Computed values

## CsCl-type TiRu, neutral V(Ru) center, 32-atom host supercell, Ru-rich regime
PBE results
energy of formation: 2.71 eV

## HfO2, neutral Hf vacancy in a sheet, 36-atom cell, Hf-rich
PET-OMat-S (machine-learned potential) results
energy of formation: 15.84 eV